TaMo3S7Se [Cm] by PBEsol+DMFT → largest lasting moment of a d shell in the paramagnet 0.118 μB, largest instantaneous moment of a d shell 1.740 μB, mass enhancement of the quasiparticles 1.049
WNi4Al [F-43m] by DFT (PBEsol) (remark: without LO-TO splitting) → top optical phonon 453 cm-1
Mg4IrPtAl2 [P-6m2], pressure: 4 GPa by DFT (r2SCAN) → change in volume -3.707 %
Sc5Ge3 [P63/mcm] by WC (remark: doubtful: the average over energy may be far from the value at the Fermi level itself, and can even change the other way) → density of states within about 0.4 eV of the Fermi level 0.688 states/eV per atom
BaSrIn2 [R3m] by WC → energy of formation -0.40 eV/atom
PdAuAl2 [P-3m1] by TM → density of states within about 0.2 eV of the Fermi level 0.461 states/eV per atom, mean Fermi velocity 8.020 10⁵ m/s
InTe2 [P-3m1], (10-10) in-plane biaxial strain of -1% by EV93 → calculated band gap 0.00 eV
δ-Pd2Al3 [P-3m1] by CHGNet 0.3.0 (machine-learned potential) → volume 16.3 Å³/atom
Bi5SiS5 [C2/m] by r2SCAN+SOC (remark: doubtful: it includes the strain energy of another functional's geometry) → energy of formation -0.11 eV/atom
C13H11Br2N2Sb [Cm], (001) in-plane biaxial strain of -1% by DFT (r2SCAN) → longest distance from N to its first shell of neighbours 1.354 Å
C10H6Tl2F4N4 [C2/m] by PBEsol+D3 (remark: doubtful) → hole mass (harmonic mean over directions) 3.031 m_e
LuAlB2O6 [R-3], (0001) in-plane biaxial strain of +1.6% by DFT (PBEsol) → onset of strong absorption (10 per μm) 6.080 eV, reflectance at 589 nm 9.769 %, refractive index at 589 nm 1.909, extinction coefficient at 589 nm 0.000, refractive index at 193 nm 2.578, extinction coefficient at 193 nm 0.253
mawsonite (Cu6Fe2SnS8), (001) in-plane biaxial strain of +3% by DFT (PBEsol) (remark: not the ground state) → net moment 0.29 μB/atom
Zr3MnAl3Si2 [P-62m] by SevenNet-l3i5 (machine-learned potential) → lowest optical phonon at the zone centre (negative if imaginary) 111.3 cm⁻¹
HfFe2Pd9 [P4/mmm], (110) in-plane biaxial strain of +2% by DFT (PBEsol) → volume 14.9 Å³/atom
chalcopyrite zinc germanium diphosphide, (110) in-plane biaxial strain of -1% by DFT (PBEsol) → mean electron mass 0.36 m_e
ZrIr2Si2 [I4/mmm] by DFT (PBEsol) → density of states within about 0.2 eV of the Fermi level 0.346 states/eV per atom, shear modulus (Hill average) 111.3 GPa, Young's modulus (Hill average) 287.2 GPa, elastic constant C11 376.4 GPa, elastic constant C12 165.2 GPa, elastic constant C13 141.7 GPa
Ag6Cu [R-3] by r2SCAN+SOC → energy of formation 0.06 eV/atom
Hf4TaN4 [I4/m] by optB88-vdW → energy of formation -1.80 eV/atom
C20H8S2 [P21/c], at 2 GPa by DSH → calculated band gap 3.23 eV
AgNa2AsS4 [Pmn21] by MACE-MPA-0 (machine-learned potential) → shear modulus (Hill average) 5.90 GPa, Young's modulus (Hill average) 16.27 GPa, Poisson's ratio (Hill average) 0.378, longitudinal speed of sound in a polycrystal 3.242 km/s, transverse speed of sound in a polycrystal 1.437 km/s, elastic Debye temperature 163.1 K
As2O2Te [I4/mmm] by DFT (PBEsol) → density of states within about 0.2 eV of the Fermi level 0.133 states/eV per atom
TaIr3Al2 [P4/mmm], pressure: 10 GPa by TASK → calculated band gap 0.00 eV
Cu4Zn3 [Immm], pressure: 2.5 GPa by HISS → density of states within about 0.2 eV of the Fermi level 0.217 states/eV per atom